- Sn2SbI [P4/mmm, tetragonal]: PET-MAD-S 1.6 (machine-learned potential) mean atomic volume 33.0 A^3/atom
- WRuO4 [Cmmm]: r2SCAN meta-GGA near-Fermi-level density of states (DOS, window half-width ≈ 0.2 eV) 0.433 states/eV per atom
- orthorhombic NaTaO3 [Pnma], +2% uniaxial strain along [001]: DFT (PBE) (remark: doubtful) lowest optical phonon frequency at Γ (imaginary shown as negative) -51.34 1/cm
- BN [P63/mmc, hexagonal], under biaxial strain of +0.5% in the (0001) plane: rVV10 (remark: doubtful) cell length c 6.696 Å [observed: unstrained BN (hexagonal, P63/mmc): a = 2.5, c = 6.65 Å]
- TaNb3C2N2 [C2/m], +1.5% biaxial strain in the (100) plane: DFT (PBE) maximum distance from Nb to its first-shell neighbors 2.295 Å, perpendicular strain ε_⊥ along the (100) normal -1.247 %
- Cd2STe [P3m1, trigonal]: PBE+D4 (remark: without LO-TO splitting) top zone-centre optical mode 256 1/cm
- InBP2 [R3m, rhombohedral], under biaxial strain of +1.5% in the (10-10) plane: DFT (PBE) calculated E_g 0.00 eV
- HgVF4 [I41md, tetragonal]: PBE+U net magnetization 0.00 Bohr magnetons per atom